Calculated properties

- hcp Ag (P63/mmc), neutral Ag vacancy, 36-atom cell, from the pure elements: MACE-MPA-0 (machine-learned potential) defect formation enthalpy ΔHf 0.77 eV; vs experiment: Ag (Fm-3m): vacancy formation energy = 1.1 eV (monovacancy)
- CoZnSiO4 (Imma, #74), neutral antisite Co on the Si sublattice, 28-atom host supercell: DFT (PBEsol) calculated largest gap near EF 0.307 eV, calculated energy gap between occupied and unoccupied states 0.000 eV
- (11-20) CsCrS2 surface (R-3m, #166), film 3.7 angstroms in thickness: r2SCAN meta-GGA net magnetization 0.75 μB per atom
- 2H-MoTe2 (P63/mmc, #194), 2D slab, thickness of 2 layers: DFT (PBE) (remark: doubtful) harmonic average of the effective mass of holes over crystal directions 7.516 m0